| Crystal | Symmetry | Case | Functional | IP [eV] |
|---|---|---|---|---|
| AlInCdO$_4$ | R3m | (11-20)-oriented surface, d$_{slab}$ = 5.0 Å | GGA-PBE | 5.59 |